r²SCAN+rVV10 run on CoTeS (P3m1) finished: imaginary part of the interband dielectric function at 0.5 eV = 23, imaginary part of the interband dielectric function at 0.75 eV = 26, imaginary part of the interband dielectric function at 1 eV = 29, imaginary part of the interband dielectric function at 1.25 eV = 22, imaginary part of the interband dielectric function at 1.5 eV = 11, imaginary part of the interband dielectric function at 2 eV = 20
r2SCAN meta-GGA run on monoclinic Au2Ga3Sr (C2/m, #12) finished: imaginary part of the interband dielectric function at 0.5 eV = 77, imaginary part of the interband dielectric function at 0.75 eV = 63, imaginary part of the interband dielectric function at 1 eV = 44, imaginary part of the interband dielectric function at 1.25 eV = 34, imaginary part of the interband dielectric function at 1.5 eV = 25, imaginary part of the interband dielectric function at 2 eV = 16
r2SCAN meta-GGA run on orthorhombic Pt3Y2Zn (Fmmm, #69) finished: imaginary part of the interband dielectric function at 3 eV = 14, imaginary part of the interband dielectric function at 5 eV = 6.5
r2SCAN meta-GGA run on orthorhombic HgO6Pd2Pt (Cmmm, #65) finished: imaginary part of the interband dielectric function at 3 eV = 9.0, imaginary part of the interband dielectric function at 5 eV = 7.2
r2SCAN meta-GGA run on trigonal BaO6OsSc (P312, #149) finished: imaginary part of the interband dielectric function at 3 eV = 7.6, imaginary part of the interband dielectric function at 5 eV = 1.3
r2SCAN meta-GGA run on HfPd5Sb (P4/mmm) finished: imaginary part of the interband dielectric function at 3 eV = 16, imaginary part of the interband dielectric function at 5 eV = 7.8
r2SCAN meta-GGA run on orthorhombic Pd2Si3Ti3 (Cmcm, #63) finished: imaginary part of the interband dielectric function at 3 eV = 13, imaginary part of the interband dielectric function at 5 eV = 10
r2SCAN meta-GGA run on hexagonal CoSc6Sn2 (P-62m, #189) finished: imaginary part of the interband dielectric function at 0.5 eV = 42, imaginary part of the interband dielectric function at 0.75 eV = 33, imaginary part of the interband dielectric function at 1 eV = 24, imaginary part of the interband dielectric function at 1.25 eV = 18, imaginary part of the interband dielectric function at 1.5 eV = 15, imaginary part of the interband dielectric function at 2 eV = 15
r2SCAN meta-GGA run on orthorhombic Co2LaSi4 (Pnma, #62) finished: imaginary part of the interband dielectric function at 3 eV = 18, imaginary part of the interband dielectric function at 5 eV = 13
r2SCAN meta-GGA run on Sc4NiRh2Ag (R-3m) finished: imaginary part of the interband dielectric function at 0.5 eV = 96, imaginary part of the interband dielectric function at 0.75 eV = 39, imaginary part of the interband dielectric function at 1 eV = 16, imaginary part of the interband dielectric function at 1.25 eV = 10, imaginary part of the interband dielectric function at 1.5 eV = 9.1, imaginary part of the interband dielectric function at 2 eV = 8.0
r2SCAN meta-GGA run on orthorhombic Bi2CaO8Ta (Cmmm, #65) finished: imaginary part of the interband dielectric function at 3 eV = 3.7, imaginary part of the interband dielectric function at 5 eV = 2.1
r2SCAN meta-GGA run on orthorhombic B4HfTa3 (Pmm2, #25) finished: imaginary part of the interband dielectric function at 0.5 eV = 30, imaginary part of the interband dielectric function at 0.75 eV = 25, imaginary part of the interband dielectric function at 1 eV = 28, imaginary part of the interband dielectric function at 1.25 eV = 29, imaginary part of the interband dielectric function at 1.5 eV = 27, imaginary part of the interband dielectric function at 2 eV = 20
r2SCAN meta-GGA run on tetragonal AgCMnY2 (P4/mmm, #123) finished: imaginary part of the interband dielectric function at 0.5 eV = 42, imaginary part of the interband dielectric function at 0.75 eV = 29, imaginary part of the interband dielectric function at 1 eV = 22, imaginary part of the interband dielectric function at 1.25 eV = 19, imaginary part of the interband dielectric function at 1.5 eV = 12, imaginary part of the interband dielectric function at 2 eV = 10
r2SCAN meta-GGA run on Y2Pd2Ge (C2/c) finished: imaginary part of the interband dielectric function at 0.5 eV = 41, imaginary part of the interband dielectric function at 0.75 eV = 43, imaginary part of the interband dielectric function at 1 eV = 34, imaginary part of the interband dielectric function at 1.25 eV = 34, imaginary part of the interband dielectric function at 1.5 eV = 27, imaginary part of the interband dielectric function at 2 eV = 18
r2SCAN meta-GGA run on hexagonal Al3RhSc3Sn2 (P-62m, #189) finished: imaginary part of the interband dielectric function at 3 eV = 20, imaginary part of the interband dielectric function at 5 eV = 9.4
r2SCAN meta-GGA run on tetragonal Ni4RhSi3Y2 (P-4m2, #115) finished: imaginary part of the interband dielectric function at 3 eV = 9.1, imaginary part of the interband dielectric function at 5 eV = 7.5
r2SCAN meta-GGA run on cubic Mg2PtSc (F-43m, #216) finished: imaginary part of the interband dielectric function at 0.5 eV = 22, imaginary part of the interband dielectric function at 0.75 eV = 11, imaginary part of the interband dielectric function at 1 eV = 21, imaginary part of the interband dielectric function at 1.25 eV = 28, imaginary part of the interband dielectric function at 1.5 eV = 20, imaginary part of the interband dielectric function at 2 eV = 9.8
r2SCAN meta-GGA run on Ca2Cu3Zn4Al (P-4m2) finished: imaginary part of the interband dielectric function at 0.5 eV = 97, imaginary part of the interband dielectric function at 0.75 eV = 52, imaginary part of the interband dielectric function at 1 eV = 35, imaginary part of the interband dielectric function at 1.25 eV = 30, imaginary part of the interband dielectric function at 1.5 eV = 19, imaginary part of the interband dielectric function at 2 eV = 10
r2SCAN meta-GGA run on orthorhombic AuPd5Sc2 (Pbam, #55) finished: imaginary part of the interband dielectric function at 0.5 eV = 8.3, imaginary part of the interband dielectric function at 0.75 eV = 5.9, imaginary part of the interband dielectric function at 1 eV = 2.8, imaginary part of the interband dielectric function at 1.25 eV = 5.3, imaginary part of the interband dielectric function at 1.5 eV = 16, imaginary part of the interband dielectric function at 2 eV = 35
r2SCAN meta-GGA run on rhombohedral Mg2NSn (R-3m, #166) finished: imaginary part of the interband dielectric function at 0.5 eV = 39, imaginary part of the interband dielectric function at 0.75 eV = 29, imaginary part of the interband dielectric function at 1 eV = 11, imaginary part of the interband dielectric function at 1.25 eV = 5.5, imaginary part of the interband dielectric function at 1.5 eV = 10, imaginary part of the interband dielectric function at 2 eV = 6.1
r2SCAN meta-GGA run on tetragonal Hf4Ir5Zn (P4/mmm, #123) finished: imaginary part of the interband dielectric function at 3 eV = 15, imaginary part of the interband dielectric function at 5 eV = 14
r2SCAN meta-GGA run on rhombohedral Ca2Mg4Zn (R-3m, #166) finished: imaginary part of the interband dielectric function at 0.5 eV = 89, imaginary part of the interband dielectric function at 0.75 eV = 64, imaginary part of the interband dielectric function at 1 eV = 47, imaginary part of the interband dielectric function at 1.25 eV = 42, imaginary part of the interband dielectric function at 1.5 eV = 25, imaginary part of the interband dielectric function at 2 eV = 11
r2SCAN meta-GGA run on monoclinic AsS3Si2Y6 (C2/m, #12) finished: imaginary part of the interband dielectric function at 3 eV = 7.8, imaginary part of the interband dielectric function at 5 eV = 6.8
r2SCAN meta-GGA run on orthorhombic TaTi3 (Pmm2, #25) finished: imaginary part of the interband dielectric function at 0.5 eV = 55, imaginary part of the interband dielectric function at 0.75 eV = 45, imaginary part of the interband dielectric function at 1 eV = 41, imaginary part of the interband dielectric function at 1.25 eV = 30, imaginary part of the interband dielectric function at 1.5 eV = 26, imaginary part of the interband dielectric function at 2 eV = 26
r2SCAN meta-GGA run on SrMg11Cu (C2/m) finished: imaginary part of the interband dielectric function at 3 eV = 4.5, imaginary part of the interband dielectric function at 5 eV = 1.2
r2SCAN meta-GGA run on Zr4MnFe3 (P4/mmm) finished: imaginary part of the interband dielectric function at 0.5 eV = 54, imaginary part of the interband dielectric function at 0.75 eV = 26, imaginary part of the interband dielectric function at 1 eV = 22, imaginary part of the interband dielectric function at 1.25 eV = 21, imaginary part of the interband dielectric function at 1.5 eV = 19, imaginary part of the interband dielectric function at 2 eV = 15
r²SCAN+rVV10 run on orthorhombic NbPtTe5 (Cmcm, #63) finished: imaginary part of the interband dielectric function at 3 eV = 13, imaginary part of the interband dielectric function at 5 eV = 7.4
r2SCAN meta-GGA run on Rh4ZnAl5 (P4/mmm) finished: imaginary part of the interband dielectric function at 0.5 eV = 63, imaginary part of the interband dielectric function at 0.75 eV = 35, imaginary part of the interband dielectric function at 1 eV = 28, imaginary part of the interband dielectric function at 1.25 eV = 29, imaginary part of the interband dielectric function at 1.5 eV = 24, imaginary part of the interband dielectric function at 2 eV = 18
r2SCAN meta-GGA run on hexagonal GaMg2Rh (P63/mmc, #194) finished: imaginary part of the interband dielectric function at 0.5 eV = 38, imaginary part of the interband dielectric function at 0.75 eV = 24, imaginary part of the interband dielectric function at 1 eV = 19, imaginary part of the interband dielectric function at 1.25 eV = 16, imaginary part of the interband dielectric function at 1.5 eV = 10, imaginary part of the interband dielectric function at 2 eV = 13
r2SCAN meta-GGA run on hexagonal NiSbZr (P-6m2, #187) finished: imaginary part of the interband dielectric function at 0.5 eV = 9.6, imaginary part of the interband dielectric function at 0.75 eV = 18, imaginary part of the interband dielectric function at 1 eV = 17, imaginary part of the interband dielectric function at 1.25 eV = 22, imaginary part of the interband dielectric function at 1.5 eV = 19, imaginary part of the interband dielectric function at 2 eV = 17
r2SCAN meta-GGA run on La8MgCu2 (C2/m) finished: imaginary part of the interband dielectric function at 0.5 eV = 93, imaginary part of the interband dielectric function at 0.75 eV = 65, imaginary part of the interband dielectric function at 1 eV = 47, imaginary part of the interband dielectric function at 1.25 eV = 40, imaginary part of the interband dielectric function at 1.5 eV = 33, imaginary part of the interband dielectric function at 2 eV = 21
r2SCAN meta-GGA run on tetragonal AlBaMgZn2 (I4mm, #107) finished: imaginary part of the interband dielectric function at 0.5 eV = 51, imaginary part of the interband dielectric function at 0.75 eV = 40, imaginary part of the interband dielectric function at 1 eV = 35, imaginary part of the interband dielectric function at 1.25 eV = 33, imaginary part of the interband dielectric function at 1.5 eV = 22, imaginary part of the interband dielectric function at 2 eV = 16